Relaxed structures from a DFT study of an O vacancy near the interface of Al2O3 on Ge(001)

They can include metastable forms and reference structures, such as a clean host or a free molecule. Learned potentials proposed many of the starting structures, and made any amorphous part.

A periodic cell (Al52Ge96H4O89, charge -2), relaxed in r2SCAN:
241
Lattice="11.3521 0 0 0 11.3521 0 0.9681 0.4424 29.8057" pbc="T T T"
O 8.516 8.77 0.078
Ge 5.022 10.581 0.424
Ge 2.065 1.965 0.517
Ge 4.401 4.238 0.48
Ge 7.49 1.423 0.696
Ge 10.588 4.883 0.723
Ge 1.07 6.542 0.808
Ge 7.46 7.461 0.832
Ge 9.879 9.721 0.877
Ge 3.354 0.325 1.891
Ge 5.979 2.939 1.908
Ge 0.29 3.034 1.904
Ge 3.072 5.741 1.951
Ge 5.824 8.805 1.978
Ge 8.845 5.86 2.094
Ge 0.237 8.473 2.067
Ge 8.77 0.063 2.201
Ge 1.751 10.122 3.214
Ge 4.46 7.255 3.328
Ge 10.282 1.556 3.384
Ge 7.336 4.412 3.363
Ge 4.64 1.6 3.495
Ge 1.752 4.304 3.454
Ge 7.329 9.999 3.545
Ge 10.185 7.231 3.618
Ge 0.358 0.132 4.767
Ge 8.797 2.974 4.777
Ge 5.924 5.851 4.771
Ge 3.076 8.682 4.759
Ge 5.978 0.131 4.911
Ge 3.158 2.947 4.893
Ge 0.31 5.744 4.867
Ge 8.763 8.641 4.971
Ge 1.692 7.241 6.237
Ge 4.51 10.05 6.238
Ge 10.245 10.103 6.244
Ge 1.732 1.515 6.265
Ge 7.414 1.564 6.274
Ge 4.548 4.427 6.25
Ge 10.212 4.351 6.25
Ge 7.332 7.19 6.293
Ge 8.834 0.146 7.69
Ge 0.286 2.938 7.657
Ge 5.964 2.99 7.662
Ge 3.12 5.829 7.667
Ge 8.786 5.766 7.66
Ge 0.262 8.641 7.663
Ge 5.924 8.641 7.668
Ge 3.128 11.455 7.679
Ge 4.547 1.54 9.084
Ge 10.245 1.553 9.112
Ge 1.701 4.372 9.082
Ge 7.386 4.372 9.097
Ge 4.523 7.239 9.095
Ge 10.186 7.197 9.082
Ge 1.687 10.06 9.068
Ge 7.372 10.051 9.077
Ge 3.1 2.923 10.515
Ge 8.801 2.95 10.503
Ge 5.964 5.819 10.47
Ge 11.617 5.781 10.503
Ge 8.763 8.606 10.509
Ge 3.084 8.657 10.476
Ge 5.984 11.492 10.508
Ge 11.667 11.483 10.505
Ge 4.567 4.377 11.843
Ge 10.216 4.332 11.938
Ge 1.666 7.258 11.892
Ge 4.48 10.093 11.872
Ge 10.215 10.058 11.851
Ge 1.697 1.508 12.014
Ge 7.437 1.525 11.951
Ge 7.328 7.198 11.973
Ge 3.089 5.771 13.191
Ge 5.974 2.971 13.281
Ge 5.828 8.67 13.298
Ge 11.619 8.718 13.317
Ge 11.521 2.841 13.43
Ge 8.774 5.72 13.351
Ge 3.138 11.428 13.442
Ge 8.896 11.434 13.35
Ge 1.734 4.311 14.618
Ge 7.268 10.116 14.638
Ge 4.451 7.145 14.696
Ge 10.129 7.302 14.656
Ge 4.567 1.614 14.763
Ge 7.47 4.202 14.842
Ge 1.559 10.132 14.906
Ge 10.375 1.249 15.024
Ge 3.786 3.693 15.803
Ge 11.716 5.899 15.813
Ge 6.458 0.653 15.96
Ge 6.161 5.927 15.97
Ge 8.463 8.53 16.018
Ge 8.416 2.253 16.141
Ge 2.763 8.342 16.094
O 7.396 7.164 16.674
Ge 0.939 0.448 16.776
O 1.444 7.071 16.836
H 11.029 5.184 16.995
O 3.553 9.071 17.45
O 9.067 9.407 17.378
H 6.072 11.607 17.377
O 6.197 3.279 17.567
O 3.354 3.4 17.632
O 5.604 5.898 17.708
O 8.772 2.425 17.924
O 11.67 10.79 18.072
Al 4.946 4.254 18.227
O 6.449 9.132 18.176
Al 6.567 7.321 18.49
Al 1.012 6.764 18.599
Al 1.894 3.335 18.654
Al 4.756 9.154 18.668
Al 7.028 2.467 18.901
O 11.495 3.099 18.943
O 1.829 5.182 18.876
Al 8.319 9.318 18.976
O 5.782 1.322 19.309
O 10.766 6.184 19.336
O 1.315 8.26 19.346
O 8.102 7.525 19.39
Al 11.702 9.706 19.436
Al 9.903 2.206 19.464
O 5.049 7.681 19.598
O 4.479 4.694 19.846
O 10.045 9.114 19.847
O 4.449 10.392 19.901
O 8.235 1.753 20.123
O 6.962 3.812 20.122
Al 11.185 4.584 20.088
O 7.688 10.586 20.059
Al 6.027 11.281 20.209
O 2.525 3.075 20.293
Al 9.758 7.399 20.32
Al 2.805 4.954 20.427
O 10.347 0.681 20.548
O 9.777 3.691 20.627
O 1.386 10.673 20.722
Al 3.122 10.476 21.087
Al 5.699 4.409 21.188
O 3.041 6.552 21.201
Al 8.607 0.319 21.254
Al 8.205 3.188 21.345
O 1.075 4.997 21.304
Al 4.596 7.526 21.307
Al 11.669 0.433 21.659
O 5.672 6.11 21.715
O 11.165 7.38 21.73
O 8.781 6.959 21.832
Al 2.752 2.401 21.912
Al 1.413 6.652 21.929
O 3.449 0.659 22.035
O 3.54 9.009 22.024
O 6.212 11.453 22.001
O 4.584 3.327 22.107
O 6.245 8.476 22.147
O 0.993 1.897 22.339
Al 7.091 6.93 22.317
O 8.63 1.736 22.44
O 7.341 4.282 22.47
O 8.517 10.361 22.648
Al 4.899 0.587 23.087
Al 10.043 7.11 23.064
Al 6.766 9.888 23.078
O 11.276 10.902 23.166
O 2.584 3.262 23.533
O 1.687 6.745 23.608
Al 4.31 3.477 23.849
Al 3.855 9.074 23.779
O 5.111 10.376 23.921
O 7.395 6.465 24.009
Al 9.745 10.27 23.958
Al 8.814 1.866 24.142
Al 0.89 2.692 24.051
Al 7.137 4.597 24.173
O 9.999 8.471 24.184
O 4.827 1.832 24.327
O 10.37 5.794 24.253
O 10.275 2.881 24.386
O 4.429 7.604 24.41
O 7.363 2.749 24.646
O 5.314 4.783 24.575
Al 1.042 10.92 24.571
Al 12.114 5.931 24.733
O 2.581 10.024 24.652
O 7.162 9.156 24.835
O 9.018 11.627 24.953
O 1.311 1.239 25.072
O 0.848 4.238 25.185
Al 9.938 4.375 25.384
Al 7.652 7.513 25.391
Al 4.92 6.356 25.456
O 11.216 10.074 25.596
O 8.17 4.705 25.729
Al 10.722 8.268 25.948
Al 5.173 1.487 26.067
O 6.577 0.403 26.188
O 12.018 6.981 26.159
Al 6.422 10.001 26.263
Al 7.304 3.234 26.387
O 9.054 7.66 26.428
Al 3.253 10.148 26.37
O 3.727 0.582 26.466
O 6.349 6.919 26.489
O 2.767 3.097 26.644
O 3.787 5.884 26.734
Al 8.401 11.714 26.709
Al 2.129 1.44 26.773
O 5.631 3 26.85
Al 0.918 3.832 26.963
O 10.454 4.026 27.047
O 2.77 8.505 26.964
O 4.889 9.609 26.97
O 8.467 2.152 27.056
O 1.702 10.966 27.235
Al 2.153 6.829 27.272
O 7.927 9.988 27.316
Al 11.274 10.577 27.438
O 11.956 2.168 27.524
O 10.002 11.754 27.544
Al 3.491 4.336 27.601
O 10.724 8.915 27.672
Al 10.147 2.272 27.794
O 1.79 5.081 27.861
Al 8.987 8.694 27.957
Al 6.4 6.839 28.29
Al 3.884 8.615 28.44
O 6.254 5.199 28.88
O 8.002 7.478 28.901
H 5.552 10.542 28.873
O 2.638 1.356 28.98
O 2.545 7.328 28.972
Al 2.137 11.042 29.004
O 5.247 7.793 29.087
H 10.977 5.064 29.153
O 11.769 10.816 29.311
O 3.964 3.773 29.358
O 9.676 2.573 29.485
O 3.295 9.917 29.463
O 7.33 0.747 29.676

A periodic cell (Al52Ge96H4O89, charge -2), relaxed in r2SCAN:
241
Lattice="11.3521 0 0 0 11.3521 0 0.9681 0.4424 29.8057" pbc="T T T"
O 8.521 8.779 0.079
Ge 5.038 10.582 0.428
Ge 2.081 1.975 0.511
Ge 4.411 4.244 0.476
Ge 7.498 1.426 0.699
Ge 10.601 4.885 0.725
Ge 1.081 6.546 0.81
Ge 7.471 7.466 0.833
Ge 9.888 9.727 0.879
Ge 3.363 0.324 1.882
Ge 5.985 2.939 1.911
Ge 0.301 3.032 1.899
Ge 3.082 5.741 1.953
Ge 5.836 8.805 1.984
Ge 8.854 5.859 2.091
Ge 0.246 8.476 2.069
Ge 8.779 0.065 2.206
Ge 1.767 10.121 3.212
Ge 4.473 7.252 3.33
Ge 10.298 1.556 3.383
Ge 7.349 4.41 3.362
Ge 4.646 1.593 3.496
Ge 1.762 4.298 3.455
Ge 10.195 7.228 3.619
Ge 7.342 9.995 3.551
Ge 0.369 0.124 4.76
Ge 8.806 2.967 4.774
Ge 5.936 5.844 4.772
Ge 3.085 8.673 4.758
Ge 5.984 0.124 4.914
Ge 3.163 2.936 4.899
Ge 0.318 5.736 4.868
Ge 8.777 8.636 4.978
Ge 4.561 4.418 6.248
Ge 1.704 7.232 6.237
Ge 4.519 10.036 6.242
Ge 10.265 10.102 6.243
Ge 1.738 1.497 6.273
Ge 7.426 1.556 6.274
Ge 10.221 4.34 6.252
Ge 7.345 7.181 6.297
Ge 8.843 0.133 7.685
Ge 0.282 2.916 7.663
Ge 5.97 2.974 7.66
Ge 3.127 5.81 7.663
Ge 8.797 5.753 7.667
Ge 0.274 8.633 7.657
Ge 5.935 8.628 7.675
Ge 3.135 11.431 7.69
Ge 4.56 1.52 9.085
Ge 10.239 1.533 9.129
Ge 1.711 4.345 9.073
Ge 7.394 4.352 9.099
Ge 4.531 7.218 9.096
Ge 10.206 7.194 9.075
Ge 1.698 10.028 9.086
Ge 7.391 10.042 9.077
Ge 3.097 2.889 10.512
Ge 8.783 2.929 10.529
Ge 5.971 5.795 10.472
Ge 11.627 5.754 10.48
Ge 3.095 8.611 10.5
Ge 8.776 8.591 10.501
Ge 5.991 11.47 10.51
Ge 11.673 11.46 10.511
Ge 4.568 4.344 11.838
Ge 10.224 4.327 11.92
Ge 1.688 7.173 11.908
Ge 10.228 10.027 11.854
Ge 4.494 10.07 11.874
Ge 1.698 1.48 12.028
Ge 7.4 1.514 11.995
Ge 7.344 7.181 11.962
Ge 5.915 2.976 13.349
Ge 3.128 5.692 13.25
Ge 8.781 5.701 13.338
Ge 5.854 8.649 13.291
Ge 11.645 8.646 13.279
Ge 8.894 11.419 13.341
Ge 11.533 2.857 13.411
Ge 3.142 11.388 13.446
Ge 10.175 7.245 14.645
Ge 7.281 10.104 14.638
Ge 1.812 4.199 14.68
Ge 4.479 7.139 14.703
Ge 4.529 1.58 14.828
Ge 7.476 4.199 14.849
Ge 1.533 10.058 14.876
Ge 10.344 1.264 15.002
Ge 11.766 5.836 15.819
Ge 6.464 0.635 15.973
Ge 6.246 5.977 15.966
Ge 8.496 8.497 15.987
Ge 8.405 2.264 16.133
Ge 2.774 8.323 16.088
Ge 2.672 2.43 16.252
Ge 10.936 10.544 16.476
O 7.44 7.161 16.696
O 1.45 7.061 16.84
H 11.046 5.169 17.012
O 3.565 9.058 17.441
O 9.063 9.358 17.414
H 6.124 11.568 17.395
O 6.196 3.314 17.531
O 3.365 3.576 17.613
O 5.586 5.918 17.666
O 8.76 2.431 17.917
O 11.574 10.79 18.093
Al 4.934 4.277 18.189
O 6.453 9.117 18.183
Al 6.536 7.31 18.525
Al 1.875 3.359 18.645
Al 0.987 6.775 18.601
Al 4.752 9.167 18.667
Al 7.021 2.502 18.881
O 1.788 5.2 18.907
O 11.478 3.112 18.966
Al 8.273 9.3 19.019
O 5.765 1.362 19.291
O 10.744 6.192 19.347
O 1.277 8.279 19.336
O 8.07 7.509 19.419
Al 9.897 2.223 19.469
Al 11.661 9.714 19.481
O 5.029 7.691 19.602
O 4.48 4.72 19.822
O 10.002 9.11 19.881
O 4.441 10.414 19.891
O 8.219 1.774 20.119
O 6.96 3.842 20.107
Al 11.184 4.592 20.101
O 7.661 10.609 20.054
Al 6.007 11.327 20.204
O 2.525 3.087 20.28
Al 9.744 7.388 20.341
Al 2.806 4.962 20.423
O 10.328 0.688 20.553
O 9.765 3.709 20.639
O 1.367 10.689 20.719
Al 3.11 10.495 21.078
Al 5.689 4.428 21.172
O 3.03 6.561 21.203
Al 8.586 0.341 21.256
Al 8.193 3.207 21.342
O 1.07 4.991 21.328
Al 4.58 7.538 21.314
Al 11.653 0.455 21.662
O 5.663 6.127 21.71
O 11.16 7.379 21.739
O 8.773 6.964 21.85
Al 2.738 2.422 21.903
Al 1.406 6.644 21.944
O 3.438 0.676 22.024
O 3.53 9.028 22.016
O 6.202 11.484 21.993
O 4.567 3.354 22.093
O 6.239 8.492 22.143
O 0.982 1.916 22.335
Al 7.079 6.944 22.323
O 8.616 1.754 22.439
O 7.32 4.295 22.466
O 8.503 10.379 22.646
Al 4.887 0.606 23.081
Al 10.039 7.12 23.076
Al 6.755 9.904 23.077
O 11.267 10.917 23.166
O 2.577 3.274 23.529
O 1.686 6.757 23.619
Al 4.302 3.496 23.839
Al 3.845 9.091 23.774
O 5.102 10.394 23.908
O 7.381 6.479 24.014
Al 9.734 10.286 23.956
Al 8.807 1.882 24.142
Al 0.884 2.709 24.05
Al 7.128 4.609 24.173
O 9.992 8.488 24.184
O 4.823 1.852 24.318
O 10.366 5.809 24.263
O 10.268 2.896 24.385
O 4.426 7.62 24.397
O 7.357 2.764 24.648
O 5.305 4.798 24.571
O 2.575 10.037 24.649
Al 1.035 10.934 24.571
Al 12.11 5.944 24.743
O 7.153 9.173 24.833
O 9.012 11.643 24.951
O 1.306 1.254 25.068
O 0.844 4.249 25.186
Al 9.932 4.387 25.389
Al 7.646 7.53 25.392
Al 4.916 6.375 25.451
O 11.211 10.088 25.597
O 8.164 4.719 25.73
Al 10.718 8.284 25.951
Al 5.169 1.503 26.058
O 6.573 0.419 26.185
O 12.012 6.996 26.166
Al 6.421 10.018 26.267
Al 7.3 3.25 26.39
O 9.049 7.678 26.428
Al 3.25 10.161 26.368
O 3.724 0.595 26.454
O 6.344 6.935 26.489
O 2.765 3.109 26.639
O 3.784 5.899 26.728
Al 8.399 11.73 26.711
Al 2.128 1.453 26.77
O 5.624 3.017 26.846
Al 0.918 3.844 26.965
O 10.452 4.038 27.049
O 2.769 8.517 26.962
O 4.886 9.622 26.965
O 8.464 2.168 27.058
O 1.702 10.98 27.233
Al 2.153 6.841 27.274
O 7.925 10.005 27.315
Al 11.273 10.592 27.44
O 10.001 0.417 27.541
O 11.955 2.18 27.522
Al 3.496 4.347 27.593
O 10.722 8.93 27.673
Al 10.147 2.284 27.797
O 1.793 5.092 27.859
Al 8.985 8.71 27.96
Al 6.403 6.85 28.29
Al 3.885 8.627 28.438
O 6.268 5.209 28.878
O 8.004 7.492 28.901
H 5.57 10.534 28.879
O 2.643 1.37 28.973
O 2.549 7.341 28.972
Al 2.14 11.057 29.002
O 5.246 7.802 29.083
H 10.99 5.07 29.154
O 3.975 3.786 29.348
O 11.772 10.829 29.311
O 9.681 2.581 29.488
O 3.298 9.932 29.457
O 7.345 0.747 29.672

A periodic cell (Al52Ge96H4O89, charge -2), relaxed in r2SCAN:
241
Lattice="11.3521 0 0 0 11.3521 0 0.9681 0.4424 29.8057" pbc="T T T"
O 8.545 8.769 0.073
Ge 4.441 4.255 0.432
Ge 5.078 10.574 0.427
Ge 2.153 2.022 0.483
Ge 7.5 1.419 0.698
Ge 10.611 4.856 0.748
Ge 1.084 6.531 0.813
Ge 7.488 7.457 0.842
Ge 9.907 9.722 0.891
Ge 3.342 0.284 1.828
Ge 5.962 2.916 1.893
Ge 0.314 2.973 1.866
Ge 3.096 5.71 1.938
Ge 5.844 8.784 1.989
Ge 8.849 5.822 2.089
Ge 0.248 8.453 2.085
Ge 8.779 0.053 2.208
Ge 1.784 10.082 3.227
Ge 4.479 7.217 3.331
Ge 10.31 1.528 3.387
Ge 1.759 4.256 3.428
Ge 7.341 4.369 3.353
Ge 4.625 1.546 3.463
Ge 10.188 7.196 3.616
Ge 7.346 9.974 3.552
Ge 8.783 2.91 4.758
Ge 5.925 5.789 4.768
Ge 3.061 8.601 4.756
Ge 0.359 11.419 4.756
Ge 5.961 0.087 4.897
Ge 3.147 2.882 4.873
Ge 0.31 5.688 4.85
Ge 8.767 8.598 4.974
Ge 4.546 4.35 6.233
Ge 10.205 4.289 6.231
Ge 1.701 7.163 6.242
Ge 4.505 9.979 6.223
Ge 10.26 10.049 6.25
Ge 1.727 1.446 6.269
Ge 7.41 1.509 6.268
Ge 7.337 7.135 6.292
Ge 5.939 2.904 7.648
Ge 3.106 5.72 7.65
Ge 0.255 8.553 7.645
Ge 0.261 2.863 7.651
Ge 8.783 5.694 7.657
Ge 5.912 8.573 7.666
Ge 3.123 11.366 7.681
Ge 8.816 11.422 7.673
Ge 4.544 1.452 9.088
Ge 10.212 1.474 9.111
Ge 1.697 4.274 9.075
Ge 7.359 4.295 9.078
Ge 4.515 7.132 9.071
Ge 10.2 7.115 9.082
Ge 1.683 9.948 9.067
Ge 7.37 9.983 9.075
Ge 3.077 2.817 10.506
Ge 8.739 2.867 10.499
Ge 5.947 5.727 10.47
Ge 11.617 5.671 10.491
Ge 3.064 8.499 10.473
Ge 8.739 8.503 10.48
Ge 5.969 11.398 10.512
Ge 11.652 11.389 10.472
Ge 4.541 4.275 11.844
Ge 4.485 9.939 11.828
Ge 10.201 9.958 11.799
Ge 10.173 4.259 11.902
Ge 1.689 7.076 11.941
Ge 1.679 1.4 11.988
Ge 7.363 1.48 11.992
Ge 7.324 7.106 11.967
Ge 11.588 8.565 13.241
Ge 11.488 2.775 13.345
Ge 3.116 5.575 13.319
Ge 8.76 5.641 13.346
Ge 5.814 8.532 13.296
Ge 3.161 11.293 13.341
Ge 8.858 11.34 13.275
Ge 5.882 2.936 13.385
Ge 7.265 10.036 14.569
Ge 1.694 4.09 14.7
Ge 10.158 7.198 14.655
Ge 1.652 9.886 14.739
Ge 4.519 1.429 14.789
Ge 4.5 7.013 14.783
Ge 10.263 1.247 14.915
Ge 7.484 4.157 14.894
Ge 11.703 5.765 15.843
Ge 6.446 0.514 15.939
Ge 2.487 2.103 16.027
Ge 8.579 8.594 15.958
Ge 8.358 2.173 16.144
Ge 6.362 5.985 16.072
Ge 2.792 8.216 16.104
Ge 0.74 11.535 16.324
O 7.481 7.302 16.679
O 1.423 7.004 16.817
H 10.985 5.15 17.062
O 9.102 9.554 17.31
O 3.524 9.063 17.43
H 6.092 11.485 17.36
O 6.195 3.292 17.546
O 2.758 2.631 17.671
O 5.907 5.983 17.855
O 8.737 2.31 17.95
O 11.844 10.962 17.976
O 6.423 9.269 18.184
Al 6.642 7.519 18.541
Al 1.014 6.768 18.583
Al 5.615 4.449 18.658
Al 4.716 9.209 18.651
Al 7.024 2.352 18.826
Al 1.741 3.324 18.818
O 1.843 5.176 18.839
Al 8.454 9.466 18.946
O 11.359 3.176 19.066
O 5.794 1.228 19.21
O 1.327 8.31 19.249
O 10.751 6.265 19.343
Al 11.798 9.811 19.32
O 8.183 7.703 19.382
Al 9.83 2.26 19.532
O 5.074 7.761 19.606
O 10.142 9.247 19.774
O 4.447 4.764 19.887
O 4.418 10.419 19.909
O 6.784 3.905 20
O 7.747 10.653 20.059
O 8.133 1.85 20.197
Al 11.058 4.68 20.157
Al 6.039 11.238 20.185
Al 9.816 7.543 20.324
O 2.479 3.181 20.405
Al 2.771 5.024 20.409
O 10.286 0.774 20.585
O 9.631 3.811 20.668
O 1.378 10.757 20.678
Al 3.107 10.548 21.097
O 3.011 6.631 21.167
Al 8.546 0.379 21.328
Al 5.631 4.473 21.31
O 1.004 5.114 21.285
Al 4.571 7.606 21.307
Al 8.135 3.216 21.394
Al 11.643 0.482 21.661
O 5.661 6.201 21.725
O 11.159 7.514 21.724
O 8.783 7.033 21.801
Al 1.395 6.748 21.92
O 3.45 0.716 22.043
Al 2.731 2.454 21.978
O 3.517 9.072 22.03
O 6.244 11.527 21.966
O 6.256 8.57 22.12
O 4.549 3.353 22.166
Al 7.09 7.034 22.308
O 0.973 1.937 22.364
O 7.194 4.287 22.43
O 8.609 1.803 22.485
O 8.517 10.419 22.681
Al 4.922 0.654 23.067
Al 10.033 7.178 23.058
Al 6.774 9.936 23.116
O 11.285 10.942 23.166
O 2.558 3.309 23.583
O 1.68 6.806 23.593
Al 3.854 9.145 23.787
Al 4.279 3.507 23.924
O 5.125 10.438 23.884
O 7.416 6.503 23.973
Al 9.766 10.324 23.994
Al 0.864 2.733 24.089
Al 8.814 1.916 24.192
Al 7.112 4.647 24.172
O 10.365 5.846 24.214
O 9.983 8.521 24.185
O 4.839 1.865 24.338
O 10.27 2.933 24.392
O 4.445 7.657 24.36
O 7.364 2.826 24.636
O 5.299 4.844 24.571
Al 1.047 10.98 24.59
Al 12.106 5.992 24.719
O 2.589 10.088 24.658
O 7.158 9.183 24.835
O 9.019 11.675 24.97
O 1.302 1.293 25.098
O 12.161 4.303 25.186
Al 9.945 4.438 25.384
Al 4.904 6.429 25.449
Al 7.666 7.536 25.388
O 11.198 10.129 25.585
O 8.17 4.774 25.711
Al 10.715 8.322 25.952
Al 5.191 1.513 26.081
O 12.004 7.041 26.137
O 6.592 0.429 26.189
Al 6.441 10.027 26.285
Al 7.315 3.301 26.394
O 9.06 7.697 26.43
Al 3.25 10.207 26.391
O 3.733 0.633 26.474
O 6.35 6.951 26.465
O 2.758 3.17 26.615
Al 8.407 0.4 26.738
O 3.754 5.957 26.698
Al 2.146 1.507 26.829
O 5.65 3.035 26.826
O 4.889 9.634 26.93
O 8.484 2.201 27.021
Al 0.895 3.894 26.967
O 10.434 4.084 27.048
O 2.754 8.559 26.956
O 1.7 11.022 27.237
Al 2.125 6.896 27.27
O 7.948 10.018 27.315
O 11.95 2.235 27.532
Al 11.282 10.627 27.463
O 10.009 0.451 27.557
Al 3.455 4.422 27.581
O 10.735 8.962 27.664
Al 10.146 2.323 27.808
O 1.763 5.153 27.837
Al 9.003 8.728 27.982
Al 6.423 6.86 28.278
Al 3.87 8.637 28.438
O 2.658 1.424 28.923
O 6.34 5.216 28.851
O 8.007 7.514 28.896
H 5.636 10.471 28.891
O 2.522 7.379 28.97
O 5.229 7.785 29.042
Al 2.153 11.107 29.018
H 11.001 5.071 29.171
O 3.999 3.871 29.257
O 11.787 10.848 29.322
O 3.319 9.972 29.424
O 9.664 2.609 29.486
O 7.388 0.725 29.631
